First-principles data

With PBEsol, we obtain for antipolar orthorhombic (Pbca) Hf0.5Zr0.5O2 with Mg on 3.12% of the cation sites and compensating vacancies on 1.56% of the O sites (clamped to the polar phase's (001) plane at -3% biaxial strain, in its own lowest orientation, one quasi-random Zr16Hf15MgO63 cell) (remark: not checked against measurements) a shortest edge length of the pseudo-cubic unit cell of 4.882 Å, a b_pc (a_pc ≤ b_pc ≤ c_pc) of 5.077 Å and a longest pseudocubic axis of 5.276 Å.
With vdW-DF2, we obtain for SiMe2(NMe2)2 adsorbed on Co(0001), with a full layer of H in fcc hollows (coverage 1.19 per nm², reacted: SiC6H19N2 (with H from the surface, unbound)) (remark: not checked against measurements; other products may be lower) a reactive adsorption energy from the gas (negative if exothermic) of -0.53 eV.
Calculations on interstitial P in bixbyite In2O3 (Ia-3) (with the pure elements as reservoirs) with r2SCAN with HSE06 band edges (remark: a lower state may be missing; an unsure finite-size correction; not checked against measurements) yield a formation energy with the Fermi level at midgap of -2.70 eV and a q minimizing the formation energy E_f(q) at E_F = E_g/2 above the VBM of 5 e.
Calculations on a Sc_C center in cubic diamond (C) (N_defect = 1e20 cm^-3, charge state +1, free-carrier scattering omitted) with r2SCAN + T-matrix and Boltzmann transport (remark: this method missed its lab check on dopants that give free carriers; rough, as its electronic state depends on the k-points) yield a lattice thermal conductivity κ_L at 300 K for a boundary mean free path of 20 nm of 58.1 W/m-K, a lattice thermal conductivity κ_L at 300 K for a boundary mean free path of 100 nm of 142 W/m-K and a lattice thermal conductivity κ_L at 300 K for a boundary mean free path of 1000 nm of 251 W/m-K.
With vdW-DF2, we obtain for GaMe3 adsorbed on bare TiN(111), ending in Ti (coverage 1.08 per nm², reacted: split into GaCH3 (on Ti) and 2 × CH3 (on Ti), 2 Ga-C bonds opened) (remark: the same calculation in r2SCAN+rVV10 missed its lab check; other products may be lower) a reactive adsorption energy from the gas (negative if exothermic) of -4.29 eV.
Calculations on the polar Pca2₁ phase of ZrO2 with 6.25 cat.% Ge ((111) film, +1% biaxial strain, one Zr30Ge2O64 SQS) with r2SCAN+rVV10 (remark: not checked against measurements) yield a calculated bandgap energy (counting any defect levels) of 4.33 eV.
With a collision-limit estimate on CCSD(T)//PBE0-D3(BJ), we obtain for the gas-phase reaction Cr(CO)5(NMe3) → Cr(CO)4(NMe3) + CO (remark: not checked against measurements; the program warned about an electronic state) a maximum possible log10 k∞ at 200 °C, k∞ in s⁻¹ of 3.8, a maximum possible log10 k∞ at 300 °C, k∞ in s⁻¹ of 6.5 and a maximum possible log10 k∞ at 400 °C, k∞ in s⁻¹ of 8.4.
Calculations on the gas-phase ion-pair formation e⁻ + GaMe(AsH3) → Ga(AsH3)⁺ + CH3⁻ + e⁻ with ωB97M-V//ωB97X-D3(BJ) (remark: not checked against measurements) yield a thermochemical threshold at 0 K of 7.94 eV.